Computed values

double perovskite Ba2LuTaO6
functional: PET-MAD-S 1.6 (machine-learned potential)
remark: doubtful: the cell's symmetry or starting geometry may have kept it from a lower structure
lowest ω_opt(Γ) (< 0 if imaginary): -49.18 1/cm

epsilon-InSe, +1.6% [0001] uniaxial strain
functional: DFT (LDA)
lowest ω_opt(Γ) (< 0 if imaginary): 15.05 1/cm

NaAgGa2Te4 in I-4, No. 82, (001) in-plane biaxial strain of -1.5%
functional: DFT-PBEsol
lowest ω_opt(Γ) (< 0 if imaginary): 19.00 1/cm

Na2ZnO2 in R-3m, No. 166
functional: DFT (r2SCAN)
lowest ω_opt(Γ) (< 0 if imaginary): 102.0 1/cm

Sr2AuZn in R3m, No. 160
functional: DFT-PBEsol
lowest ω_opt(Γ) (< 0 if imaginary): 71.25 1/cm

ordered Sr0.8Ba0.2O in I4/mmm, No. 139
functional: DFT-PBEsol
lowest ω_opt(Γ) (< 0 if imaginary): 63.35 1/cm
mean high-frequency relative permittivity: 3.960
polarization-averaged long-wavelength refractive index: 1.990
birefringence Δn (ne − no): -0.004

Ti2Ni in I4/mcm, No. 140
functional: hybrid DFT (HSE06)
lowest ω_opt(Γ) (< 0 if imaginary): 116.2 1/cm

Sn5Se7 in C2/m, No. 12
functional: SevenNet-l3i5 (machine-learned potential)
lowest ω_opt(Γ) (< 0 if imaginary): -43.89 1/cm